RPBE//rev-vdW-DF2 run on decomposition of adsorbed CH3CH2CH2CH3 to adsorbed CH3CH2CH2CH2 and adsorbed H on silicon-terminated HfSi(210) (indexed with b < c < a) finished: transition-state level on the energy profile, with the gas-phase reactant as zero = 1.44 eV
rev-vdW-DF2 run on gaseous Rh(C6H8)(C5H4Me) (C6H8 has SMILES C1=CCCC=C1), from the crystal with space group P21/c, 4 formula units per primitive cell, hypothetical packing copied from the Ir analogue finished: lowest normal-mode frequency (harmonic) = 26 cm-1
r2SCAN-D4/SMD//B3LYP-D4 run on cleavage of the Sc–O bond by HCl in water for the Sc(OH)F(H2O)-OSc(OH)2(H2O) cluster model of Sc2O3, 3 additional explicit water molecules, 1 M preassociated etchant, incoming ligand binds to the metal first (remark: this method missed its lab check; the change with temperature is unreliable; the metal has fewer neighbors than in many solids, so may react far more easily than its film; the metal may hold too few waters; ωB97M-V's barriers on metals are below measured ones; forms with a further bridge, which can be much lower, were left out) finished: log10(k_Eyring/s⁻¹) per bond at 80 °C with 1 mol/L pre-associated etchant = 5.7
HSE06 run on hafnon (hafnium orthosilicate), fluorine-yttrium pair (F_{O}–Y_{Hf}), charge +1, spin 1/2, about Cs symmetry, nucleus: O with 1 Si at 1.61 Å, 1 Y at 2.20 Å and 1 Hf at 2.23 Å, 2.98 Å from the atom with the most spin, mean of 2 alike (remark: the sign means little, as η is near 1) finished: e²qQ/h for ¹⁷O = -2.42 MHz, ηQ = 0.91
LAK on r2SCAN geometries run on amorphous In-Ga-O with In:Ga = 2:1, O atom (bonded to 3 In at 2.02 to 2.14 Å), defect-free, melt-quenched sample 6 (remark: such values missed their lab check; a learned potential made the glass) finished: oxygen-17 quadrupolar coupling C_Q = 5.36 MHz
HSE06 ΔSCF on r2SCAN+rVV10 geometries run on amorphous HfO2 surface at a coverage of 6.7 OH per nm², C atom (in C4H10AlO; bonded to 3 H and C; one of 2 alike) of the adsorbed product of the step O-H* + AlMe2(OiPr) → O-AlMe(OiPr)* + CH4, adsorbate coverage of 0.84 per nm² (remark: not checked against measurements; one small patch, and a learned potential made the glass; the product may have lower forms) finished: C 1s BE shift from gas-phase Al(CH3)2(OiPr) (reference atom: C bonded to 3 H and C) = -0.58 eV
DD-RSH-CAM run on Si2CN4 (Aea2), Ta on Si's site (remark: spin-orbit coupling matters here, and is left out; less sure for a partly filled d or f shell; this method missed its lab check) finished: (0/+) donor level above the valence band = 4.04 eV, donor ionization energy (0/+) = 3.42 eV
harmonic transition-state theory on rev-vdW-DF2 run on reaction Ru(MeCp)2* → Ru(MeCp)* + (MeCp)* on Ru(0001) precovered with 7.5 CO per nm², lateral cell area: 1.59 nm² (remark: this method missed its lab check on clean surfaces' barriers; any barrier to entering the layer is left out; may be too fast, as any rise to the separated fragments isn't counted) finished: log10 of the reactive uptake coefficient at 300 °C, excluding site blocking by the layer = -2.7
r2SCAN run on amorphous In-Ga-Zn-O (In:Ga:Zn = 1:2:1), O atom (bonded to 2 In and 1 Ga; to 1 In, 1 Ga and 1 Zn without the defect; 2.54 Å from the defect) at interstitial H (charge -1; as H on metal; nearest metals Ga at 1.6 Å, In at 2.1 Å, Zn at 2.9 Å, Zn at 3.4 Å and Zn at 3.4 Å) (remark: such values missed their lab check; a learned potential made the glass; usually not the lowest form at this charge; includes a lasting rearrangement of the glass) finished: oxygen-17 quadrupolar coupling C_Q = 5.41 MHz, asymmetry parameter η of the electric field gradient tensor = 0.45
harmonic transition-state theory on r2SCAN+rVV10//rev-vdW-DF2 run on reaction Al(iPr-amd)(CH3)* → Al(CH3)* + iPr-amd* on Al-terminated NiAl(100), iPr-amd: N,N'-diisopropylacetamidinate (remark: the same calculation in rev-vdW-DF2 missed its lab check on barriers; DFT didn't follow the whole path) finished: log10(kf/s⁻¹) at 200 °C = 1.7, log10(kf/s⁻¹) at 300 °C = 3.7, log10(kf/s⁻¹) at 400 °C = 5.0, log10 kb (s⁻¹ per site, unit coverages) at 300 °C = -2.1
ωB97M-V/C-PCM//B3LYP-D4 run on the aqueous oxidation of the Si-H bond of SiF3-H by H2SO5, 3 further explicit waters, etchant at 1 mol/L, its parts already together, multistep oxidation (remark: this method missed its lab check) finished: Gibbs free energy of the reactant complex relative to the separated reactants at 25 °C = 33.0 kJ mol⁻¹, free energy of TS1 (Si–O formation with H transfer) relative to the isolated reactants at 25 °C = 77.0 kJ mol⁻¹, free energy of the adduct intermediate relative to the isolated reactants at 25 °C = 65.2 kJ mol⁻¹, G_rel of TS2 (H–O formation + Si–H scission + O–O scission + H transfer, 25 °C, zero at isolated reactants) = 117.2 kJ mol⁻¹, free energy of the product complex with respect to the isolated reactants at 25 °C = -424.1 kJ mol⁻¹
r2SCAN+rVV10 run on Sn adatom on Os(0001) finished: closest Os separation at the diffusion saddle point (lowest-barrier hop) = 2.70 Å, perpendicular height at the transition state for the most favourable hop, referenced to the clean surface's highest atom = 2.31 Å, net Bader charge at the saddle point of the lowest-energy hopping path = 0.49 e, absolute Hirshfeld spin moment of the adatom at the saddle point of the easiest hop = 0.00 Bohr magnetons